Computed values

At the GW (G0W0@PBEsol) level, trigonal Al₅InN₆ in P3̄m1, #164 shows a computed lowest direct bandgap of 4.874 eV.

At the r²SCAN+rVV10 level, tetragonal Li₅Cl₄Br in I4/mmm, #139 (under an applied pressure of 12 GPa) shows a computed lowest direct bandgap of 6.984 eV.

According to LDA, rhombohedral ZrSiC₂ in R3m, #160 (ε_[0001] = +0.75%, uniaxial) has a computed lowest direct bandgap of 0.913 eV.

At the optB88-vdW level, rhombohedral Al4C3 in R-3m (+2% uniaxial strain along [0001], other dimensions held) shows a computed lowest direct bandgap of 2.114 eV.